r²SCAN+rVV10 run on substrate-free HfO2 film 6 cation layers thick, cut parallel to the (001) plane of the tetragonal P42/nmc crystal, indexed with a = 3.6 Å, b = 3.6 Å, c = 5.2 Å, coverage of 2 HCl per 25 Å² on each surface (remark: not checked against measurements) finished: size of the in-plane polar shift between the cation and anion sublattices in the middle of the film = 0.028 Å, magnitude of the out-of-plane cation–anion polar displacement at the film center = 0.000 Å